{"formula": "amorphous In-Ga-Zn oxide (In:Ga:Zn = 2:1:3)", "case": "In atom (with a share of the trapped electrons; neighbours O at 2.15, 2.22, 2.23 and 2.39 Å; nearest metal Zn at 2.69 Å; 3.71 Å from the defect) at an O vacancy (charge 0; the missing O was bonded to 3 In and 1 Zn; nearest metals In at 2.2 Å, In at 2.3 Å, Zn at 2.4 Å, Zn at 3.2 Å and Zn at 3.2 Å)", "xc": "LAK ΔSCF on r2SCAN geometries", "remark": "not checked against measurements; a learned potential made the glass; it may ionize in a larger cell; includes a lasting rearrangement of the glass", "XPS chemical shift ΔE_b of the In 3d level relative to its mean in the defect-free film [eV]": -0.66}